Calculated properties

## trigonal Hf2ZrSiC4 in P3m1, P3m1 site ordering, fraction of unlike pairs = 10%
rSCAN results
remark: doubtful: it includes the strain energy of another functional's geometry
energy relative to the P3m1 ordering with 20% unlike pairs: 0.517 meV atom⁻¹

## trigonal CdMg2ZnS4 (cadmium magnesium zinc sulfide) in P3m1, P3m1 site ordering, fraction of unlike pairs = 40%
HSE06 results
energy relative to the P3m1 ordering with 20% unlike pairs: -0.482 meV atom⁻¹

## In2Ga3Al3As8 in P3m1, P3m1 order with 40% unlike pairs
GFN1-xTB (tight binding) results
energy relative to the P3m1 ordering with 20% unlike pairs: -3.915 meV atom⁻¹

## Y2H2BrI3 in P-3m1, P-3m1 order with 5% unlike pairs
r²SCAN+D3(BJ) results
energy relative to the P3m1 ordering with 20% unlike pairs: -0.100 meV atom⁻¹

## NbMo2SiC4 in P3m1, P3m1 order with 40% unlike pairs
mBEEF results
remark: doubtful: it includes the strain energy of another functional's geometry
energy relative to the P3m1 ordering with 20% unlike pairs: 21.71 meV atom⁻¹

## MgCd2HgTe4 in P3m1, P3m1 order with 30% unlike pairs
LDA results
energy relative to the P3m1 ordering with 20% unlike pairs: -0.414 meV atom⁻¹

## Ga4NP2As in P3m1, P3m1 order with 10% unlike pairs
r²SCAN results
energy relative to the P3m1 ordering with 20% unlike pairs: -1.055 meV atom⁻¹

## trigonal Ta2TiSi2C5 in P3m1, P3m1 site ordering, fraction of unlike pairs = 40%
RPA@r²SCAN results
energy relative to the P3m1 ordering with 20% unlike pairs: 43.15 meV atom⁻¹

## MgCdHg2Se4 in P3m1, P3m1 order with 30% unlike pairs
WC results
remark: doubtful: it includes the strain energy of another functional's geometry
energy relative to the P3m1 ordering with 20% unlike pairs: 1.172 meV atom⁻¹

## HfWSi2C4 in P3m1, P3m1 order with 10% unlike pairs
LAK results
remark: doubtful: it includes the strain energy of another functional's geometry
energy relative to the P3m1 ordering with 20% unlike pairs: -27.95 meV atom⁻¹